Calculated properties

With DFT-PBEsol, we obtain for a two-dimensional (2D) nanosheet of ordered GaSe0.75S0.25 an ionization energy of 5.97 eV.

With WC, we obtain for a two-dimensional (2D) nanosheet of tin selenide (SnSe) (in-plane strain: -2%, biaxial) an ionization energy of 4.09 eV.

Calculations on a sheet of ZrTiS6 (+4.5% biaxial strain in its plane) with hybrid DFT (HSE06) (remark: doubtful) yield an ionization energy of 6.52 eV.

With PW91, we obtain for a two-dimensional (2D) nanosheet of ordered Cd0.5Zn0.5Cl2 (in-plane strain: +3%, biaxial) an ionization energy of 8.05 eV.

With DFT (LDA), we obtain for a two-dimensional (2D) nanosheet of thallium iodide (TlI) (in-plane strain: +2%, biaxial) an ionization energy of 5.42 eV.

With DFT-PBEsol, we obtain for a two-dimensional (2D) nanosheet of ordered In0.5Ga0.5S (using the InGaSe2 cell parameters) (remark: doubtful) an ionization energy of 6.06 eV.

With DFT (r2SCAN), we obtain for a two-dimensional (2D) nanosheet of titanium chloride (TiCl3) an ionization energy of 5.50 eV.

Calculations on a sheet of BaSb2Te4 (on the lattice of PbSb2Te4) with DFT (r2SCAN) yield an ionization energy of 5.42 eV.

With DFT (LDA), we obtain for a two-dimensional (2D) nanosheet of ordered WS1.5Se0.5 (remark: doubtful) an ionization energy of 5.58 eV.

Calculations on a two-dimensional (2D) nanosheet of ordered InSe0.5S0.5 (in-plane strain: +1.2%, biaxial) with DFT-PBEsol (remark: doubtful) yield an ionization energy of 6.24 eV.

Calculations on a sheet of GeSe (+1% biaxial strain in its plane) with DFT-PBEsol yield an ionization energy of 4.46 eV.

With hybrid DFT (HSE06), we obtain for a two-dimensional (2D) nanosheet of VSeTe (using the MoSeTe cell parameters) (remark: doubtful) an ionization energy of 5.60 eV.

With DFT-PBEsol, we obtain for a sheet of Mo2SeS3 (-0.8% uniaxial strain along a shortest lattice vector) an ionization energy of 5.76 eV.

With r2SCAN+rVV10, we obtain for a two-dimensional (2D) nanosheet of GeSc2Se4 (in-plane strain: -0.75%, biaxial) (remark: doubtful) an ionization energy of 5.33 eV.

Calculations on a two-dimensional (2D) nanosheet of SbVC2 (in-plane strain: +2.4%, biaxial) with hybrid DFT (HSE06) (remark: doubtful) yield an ionization energy of 6.10 eV.

With DFT-PBEsol, we obtain for a two-dimensional (2D) nanosheet of B2PN (in-plane strain: -1.5%, biaxial) an ionization energy of 4.64 eV.